| Compound | Symmetry | System | experimental value | Theory | Result |
|---|---|---|---|---|---|
| hexagonal GeSb₄Te₇ | - | - | GeSb4Te7 (amorphous): optical gap = 0.5 eV (film, optical transmission) | r²SCANh | calculated maximum bandgap in the neighbourhood of the Fermi energy 0.571 eV; calculated HOMO-LUMO gap 0.571 eV |
| tetragonal Ga₅Ni₄Ru | P4/mmm, no. 123 | (110) face, 8.3 Å thick film | - | DFT (PBEsol) | electronic density of states near the Fermi level (within about 0.2 eV) 0.609 states/eV per atom |